Simulation summary

monoclinic zirconium(IV) oxide in P2_1/c, monoclinic, (Si(Zr)–N(O)) defect complex, charge +2, spin 1/2, on the O site with 3 Zr at a mean 2.09 Å, about C1 symmetry, nucleus: Zr with 6 O at 2.05 to 2.28 Å and 1 N at 2.24 Å, 2.24 Å from the atom with the most spin | hybrid DFT (HSE06) (remark: the isotropic part is numerically unsure by about 3 MHz; the isotropic part lacks core polarization) | ⁹¹Zr isotropic hyperfine coupling constant: 6.39 MHz